First-principles data

[r2SCAN meta-GGA] diffusion of the N self-interstitial along the Σ5 (210)[001] symmetric tilt grain boundary in rock-salt TiN (remark: not checked against measurements): segregation energy relative to the same defect in bulk TiN (negative = favourable) = -4.13 eV